formula & symmetry & theory & mean atomic volume [Å³ per atom] \\
\hline
tetragonal MgSc$_5$Pt$_4$ & P4/mmm & DFT-PBEsol & 18.2 \\
tetragonal Y$_4$HfC$_5$ & I4/m & PET-OMat-S (machine-learned potential) & 15.5 \\
orthorhombic Si$_3$C & Cmcm & DFT-r2SCAN & 14.9 \\
orthorhombic Hf$_2$ZrRu$_3$Co$_3$Al$_3$ & Imm2 & HISS & 14.1 \\
orthorhombic TlCrO$_2$Cl$_2$ & Pmm2 & DFT (LDA) & 17.2 \\
trigonal LiMg$_2$Ni$_3$H$_9$ & P$\bar{3}$m1 & DFT-r2SCAN & 7.0 \\
tetragonal ordered Ta$_{0.625}$Nb$_{0.375}$ & P4/mmm & DFT-PBEsol & 17.6 \\
tetragonal ordered CdSe$_{0.2}$Te$_{0.8}$ & I$\bar{4}$ & PET-MAD-S 1.6 (machine-learned potential) & 33.9 \\